Compound & System & Method & Remark & Adsorption energy E$_{ads}$ of the reactant (negative = exothermic) [eV] & Energy of the separated products relative to the separated reactants [eV] & Overall reaction energy at the most favourable site found (isolated reactants → isolated products) [eV] & Relative energy of the adsorbed product state before desorption (separated reactants = 0) [eV] & Energy change on desorption of the product molecule (adsorbed → gas) [eV] \\
\hline
α-cristobalite SiO$_{2}$(101) with a single-silanol surface concentration of 4.9 × 10¹⁴ cm⁻² & reaction O-SiH3* + MeNH2 → O-SiH2(NHMe)* + H2 (co-reactant's ligand exchange; following O-H* + SiH3(NiPr2) → O-SiH3* + HNiPr2; the grafted Si is bonded to one O of the surface), 1.63 nm² cell & RPBE//r2SCAN+rVV10 & not checked against measurements & -0.35 & -0.55 & -0.57 & -0.56 & 0.01 \\